Simulation summary

Formula, Space group, Case, Theory, Result
Ca6Sn2NF, Fm-3m, -, mBEEF, mean atomic volume 24 Å3/atom
phenacite-type germanium(IV) nitride, -, -2% biaxial strain in the (10-10) plane, HSE06, computed band gap 3.9 eV
In8P4As3Sb, P3m1, -, r2SCAN+rVV10, mean atomic volume 28 Å3/atom
trigonal intermetallic CoAgSn2, "P-3m1, #164", -, r²SCAN, "D(E) averaged from about 0.2 eV below to about 0.2 eV above E_F 0.611 states/eV per atom; Fermi velocity averaged over the Fermi surface 5.654 10⁵ m/s; Drude ħω_p (rms average over x, y and z) 5.636 eV; basal-plane Drude plasma energy ħω_p 6.593 eV; intraband plasma frequency ω_p (E ∥ c) 2.888 eV; directionally averaged resistivity–mean free path product 10.44 10⁻¹⁶ Ω m²"
monoclinic Sr2RuHgO6 (strontium ruthenium mercury oxide), "C2/m, #12", on the lattice of Sr2RuZnO6, r²SCAN, mean distance to the closest neighbouring atom 1.996 Å; mean distance between the mercury site and the 6 closest atoms 2.180 Å
orthorhombic La4Pt4SbAs3, "Imm2, #44", -, HSE06, mean atomic volume 23 Å3/atom
tetragonal LaZnAl2Si (lanthanum zinc aluminum silicide), "I4mm, #107", -, HSE06, D(E) averaged from about 0.2 eV below to about 0.2 eV above E_F 0.430 states/eV per atom
CuAgAl2Br8, C2, -, r²SCAN, Cu–neighbour distance averaged over the 4 closest atoms 2.462 Å; Ag–neighbour distance averaged over the 4 closest atoms 2.700 Å